trigonal BaF<sub>9</sub>Rb<sub>3</sub>Zn<sub>2</sub> (space group P-3m1); hybrid DFT (HSE06); computed band-gap energy 6.68 eV
Cs2SCl6 (space group Fm-3m); r2SCAN+rVV10; computed band-gap energy 2.36 eV
monoclinic In<sub>5</sub>Mn<sub>2</sub>Zr<sub>4</sub> (space group P2/m); DFT (r2SCAN); computed band-gap energy 0.00 eV
Ti5Te6Se2 (space group C2/m); hybrid DFT (HSE06); computed band-gap energy 0.09 eV
orthorhombic H<sub>5</sub>Li<sub>2</sub>NaRu (space group Immm); hybrid DFT (HSE06); computed band-gap energy 2.31 eV
monoclinic Ce<sub>2</sub>EuK<sub>3</sub>O<sub>6</sub> (space group C2/m); hybrid DFT (HSE06); computed band-gap energy 0.13 eV
monoclinic Hf<sub>2</sub>S<sub>4</sub>V (space group C2/m); hybrid DFT (HSE06); computed band-gap energy 0.00 eV
rhombohedral CoHf<sub>3</sub>Se<sub>6</sub> (space group R-3); hybrid DFT (HSE06); computed band-gap energy 0.00 eV
orthorhombic FeIrNbRu (space group Pmmm); hybrid DFT (HSE06); computed band-gap energy 0.00 eV
monoclinic Bi<sub>2</sub>Li<sub>3</sub>PuSe<sub>6</sub> (space group C2/m); hybrid DFT (HSE06); computed band-gap energy 2.18 eV
tetragonal GeNb<sub>2</sub>SiY<sub>2</sub> (space group P4mm); DFT (r2SCAN); computed band-gap energy 0.00 eV
orthorhombic GaSn<sub>3</sub>Sr<sub>4</sub> (space group Pmm2); DFT (r2SCAN); computed band-gap energy 0.00 eV